First-principles data

a-HfO2 with a surface OH coverage of 6.7 per nm², ZrCl4 adsorbed on a full inhibitor layer of (dimethylamino)trimethylsilane (bound by SiMe3(NMe2) + H* → SiC3H9* + C2H7N; 2.5 per nm²), less one molecule per cell,, 1.19 nm² cell by r2SCAN+rVV10 (remark: one patch of a glass that a learned potential made) -> minimum interatomic distance between Cl of the adsorbed molecule and Hf of the substrate surface 2.64 angstrom, minimum interatomic distance between Zr of the adsorbed molecule and O of the substrate surface 2.17 angstrom, vertical distance of the precursor's Zr above the undisturbed layer's highest heavy atom -2.5 angstrom, Bader charge of the adsorbate -0.13 e